Task: estimate the HSE06 hybrid DFT result for O interstitial in amorphous In-Ga-Zn-O (In:Ga:Zn = 1:2:1) (at a site where it rests at charge 0 as a peroxide ion, with O bonded to In at 2.11 Å, Zn at 2.11 Å, and O bonded to Ga at 1.85 Å, In at 2.32 Å) (remark: a learned potential made the glass; not checked against measurements, and a related check on crystals missed; a single hole may be bound too weakly; one site in one model).
Answer: effective correlation energy U -0.31 eV

Task: estimate the HISS result for Si on C's site near the interface of nitrided SiO2 on the polar faces of 4H-SiC (0.7 Å into the 4H-SiC from interface 1, the Si face, (0001), of 4H-SiC against nitrided SiO2, at a site bonded to 4 Si) (remark: one site in one model; includes a wider rearrangement of the stack; the same calculation in HSE06 missed its lab check).
Answer: effective correlation energy U (charge +1) 1.58 eV

Q: What does r2SCAN meta-GGA give for interstitial oxygen near the Si2N2O/Si(001) heterointerface (d = 1.8 Å into Si from interface 2, 2-fold Si coordination for q = 0, 2-fold for q = -2) (remark: one site in one model; the same calculation in HSE06 missed its lab check)?
A: The effective correlation energy U (charge -1) is -2.78 eV.

Task: estimate the DD-PBE0 result for interstitial O in amorphous In-Ga oxide (In:Ga = 3:1) (at a site where it rests at charge 0 as a peroxide ion, with O bonded to In at 2.11 Å, In at 2.13 Å, and O bonded to In at 2.12 Å, Ga at 2.14 Å) (remark: a learned potential made the glass; not checked against measurements, and a related check on crystals missed; a single hole may be bound too weakly; one site in one model; includes a lasting rearrangement of the glass).
Answer: effective correlation energy U -0.40 eV

Task: estimate the r2SCAN meta-GGA result for a Ga vacancy near the interface of SiO2 on GaN(1-100) (4.3 Å into the GaN from interface 2, at a site bonded to 4 N) (remark: one site in one model; the defect moves or rebonds away from this site; the same calculation in HSE06 missed its lab check).
Answer: effective correlation energy U (charge 0) 0.89 eV

Task: estimate the HSE06 hybrid DFT result for nitrogen substituting for oxygen near the interface of amorphous Al2O3 on amorphous InGaZnO4 (3-coordinated site (all Al) in amorphous Al2O3, 1.4 Å away from interface 2) (remark: one site in one model; this method missed its lab check).
Answer: effective correlation energy U (charge 0) 1.35 eV

Task: estimate the HSE06 hybrid DFT result for V_Ga near the Al2O3/In0.5Ga0.5As(110) interface (site 5.0 Å inside In0.5Ga0.5As from interface 1, where the upper (110) face of In0.5Ga0.5As meets Al2O3, with 4 As nearest neighbours) (remark: one site in one model; the defect moves or rebonds away from this site; not converged with the cell's size; this method missed its lab check).
Answer: effective correlation energy U (charge 0) -0.05 eV and effective correlation energy U (charge -1) -0.48 eV

Q: What does HISS give for interstitial H near the interface of SiO2 on Si(001) (model 2) (7.0 Å into the Si from interface 2, bonded to 2 Si at charge +1, bonded to 1 Si at charge -1) (remark: one site in one model; its depth differs with its charge; the same calculation in HSE06 missed its lab check)?
A: The effective correlation energy U (charge 0) is -0.13 eV.

Task: estimate the HSE06 hybrid DFT result for oxygen vacancy near the Al2SiO5/GaN(0001) interface (GaN(0001) Ga-face/amorphous Al2SiO5, interface 1, 5.0 Å into the Al2SiO5, site with 2 Al + 1 Si nearest neighbours) (remark: one site in one model; not converged with the cell's size; a lower structure may be missing; this method missed its lab check).
Answer: effective correlation energy U (charge +1) -1.38 eV

Q: What does HSE06 hybrid DFT give for oxygen vacancy near the Al2O3/Si(001) interface (interface 2 (bottom Si(001) face against a-Al2O3), d = 5.3 Å into the Al2O3, site bonded to 3 Al atoms) (remark: one site in one model; includes a wider rearrangement of the stack; not converged with the cell's size; a lower structure may be missing; this method missed its lab check)?
A: The effective correlation energy U (charge +1) is -1.00 eV.

Task: estimate the HSE06 hybrid DFT result for O interstitial near the amorphous HfO2/amorphous Al2O3 interface (4.4 Å from interface 2 in a-HfO2, coordinated by 1 Hf and 2 O in the +2 charge state and by 3 Hf in the -2 charge state) (remark: one site in one model; not converged with the cell's size; this method missed its lab check).
Answer: effective correlation energy U (charge 0) 1.19 eV and effective correlation energy U (charge -1) -1.26 eV

Task: estimate the HSE06 hybrid DFT result for interstitial Ga near the interface of amorphous SiO2 on amorphous InGaZnO4 (model 2) (0.9 Å into the amorphous InGaZnO4 from interface 2, bonded to 5 O at charge +3, bonded to 3 O + 1 Si at charge +1) (remark: one site in one model; includes a wider rearrangement of the stack; not converged with the cell's size; an unsure charge correction; its depth differs with its charge; this method missed its lab check).
Answer: effective correlation energy U (charge +2) -3.72 eV

Task: estimate the HSE06 hybrid DFT result for an O vacancy near the interface of amorphous La2O3 on amorphous HfO2 (5.2 Å into the amorphous HfO2 from interface 2, at a site bonded to 3 Hf) (remark: one site in one model; includes a wider rearrangement of the stack; not converged with the cell's size; this method missed its lab check).
Answer: effective correlation energy U (charge 0) 0.64 eV

Q: What does HSE06 hybrid DFT give for a vacancy on the Ge site near the interface of HfO2/SiO2 on Si0.75Ge0.25(001) pseudomorphic to Si (distance into Si0.75Ge0.25 from interface 4 of 4.5 Å, interface 4 being the lower (001) face of Si0.75Ge0.25 against SiO2, neighbours 1 Ge + 3 Si) (remark: one site in one model; a nearby site is lower; a lower state of another sort isn't counted; not converged with the cell's size; this method missed its lab check)?
A: The effective correlation energy U (charge +1) is 0.44 eV, the effective correlation energy U (charge 0) is 0.30 eV and the effective correlation energy U (charge -1) is 0.17 eV.

Q: What does r²SCAN+rVV10 give for interstitial H near the interface of amorphous Al2O3 on SnO(001) (0.2 Å into the SnO from interface 1, bonded to 1 O at charge +1, bonded to 1 Sn at charge -1) (remark: one site in one model; the same calculation in HSE06 missed its lab check)?
A: The effective correlation energy U (charge 0) is -1.94 eV.

Task: estimate the HISS result for a V_Ge center in the near-interface region of SiO2-on-Si0.75Ge0.25(110) with Si0.75Ge0.25 strained in plane to Si (at a depth of 8.7 Å in the Si0.75Ge0.25 from interface 1, with 2 Ge + 2 Si as nearest neighbors) (remark: one site in one model; the same calculation in HSE06 missed its lab check).
Answer: effective correlation energy U (charge +1) 0.25 eV, effective correlation energy U (charge 0) 0.59 eV, effective correlation energy U (charge -1) 0.53 eV and effective correlation energy U (charge -2) 0.27 eV

Q: What does HSE06 hybrid DFT give for O_i in a-Ga-Zn-O (Ga:Zn = 1:5) (at a site where it relaxes in charge state 0 to a peroxide ion, with O–Zn bonds of 2.02, 2.03 and 2.10 Å on one O and 1.96 and 2.16 Å on the other) (remark: a learned potential made the glass; not checked against measurements, and a related check on crystals missed; a single hole may be bound too weakly; one site in one model; a lower form exists; includes a lasting rearrangement of the glass)?
A: The effective correlation energy U is -0.81 eV.

Q: What does TASK give for vacant Ga site near the interface of pseudomorphic Al0.25Ga0.75N on GaN(0001) (6.1 Å into the Al0.25Ga0.75N from interface 2, the N-face (000-1) of GaN against Al0.25Ga0.75N, site bonded to 4 N) (remark: one site in one model; a broken-symmetry spin state; the same calculation in HSE06 missed its lab check)?
A: The effective correlation energy U (charge 0) is 0.86 eV.

Task: estimate the HSE06 hybrid DFT result for a Ga vacancy near the SiO2 interface on both polar faces of Al0.25Ga0.75N (1.2 Å inside Al0.25Ga0.75N from its N-polar (000-1) interface with SiO2 (interface 2), bonded to 4 N) (remark: one site in one model; the defect moves or rebonds away from this site; includes a wider rearrangement of the stack; not converged with the cell's size; this method missed its lab check).
Answer: effective correlation energy U (charge +3) 0.78 eV, effective correlation energy U (charge +2) 0.83 eV, effective correlation energy U (charge 0) 0.01 eV and effective correlation energy U (charge -1) -0.15 eV

Task: estimate the r2SCAN meta-GGA result for As_Si near the SiO2/Si3N4 interface (d = 1.1 Å from interface 2 into a-SiO2, first shell 1 N / 3 O) (remark: one site in one model; the same calculation in HSE06 missed its lab check).
Answer: effective correlation energy U (charge 0) 0.42 eV

Q: What does HISS give for nitrogen substituting for oxygen near the interface of amorphous HfO2 on amorphous InGaZn4O7 (3-coordinated site (all Hf) in amorphous HfO2, 1.7 Å away from interface 2) (remark: one site in one model; includes a wider rearrangement of the stack; not converged with the cell's size; the same calculation in HSE06 missed its lab check)?
A: The effective correlation energy U (charge +4) is 1.12 eV.

Q: What does HSE06 hybrid DFT give for O interstitial near the amorphous ZrO2/amorphous Al2O3 interface (distance to interface 1 = 5.3 Å, in a-ZrO2, CN(Zr) = 3 at q = +2, CN(Zr) = 3 at q = -2) (remark: one site in one model; the defect moves or rebonds away from this site; not converged with the cell's size; its depth differs with its charge; this method missed its lab check)?
A: The effective correlation energy U (charge +1) is -0.47 eV.

Q: What does HISS give for O interstitial defect in the vicinity of the monoclinic HfO2(001)/a-SiO2 interface (a-SiO2, 5.2 Å from interface 2, bonding 1 O + 2 Si (charge +1) / 2 Si (charge -2)) (remark: one site in one model; the same calculation in HSE06 missed its lab check)?
A: The effective correlation energy U (charge 0) is 3.25 eV.

Q: What does r2SCAN meta-GGA give for a Si vacancy near the interface in a HfO2/SiO2/Si(110) stack (0.8 Å into the Si from interface 1, the upper (110) face of Si against SiO2, at a site bonded to 1 O + 3 Si) (remark: one site in one model; includes a wider rearrangement of the stack; the carrier is trapped on other atoms nearby; the same calculation in HSE06 missed its lab check)?
A: The effective correlation energy U (charge 0) is 1.60 eV and the effective correlation energy U (charge -1) is 0.27 eV.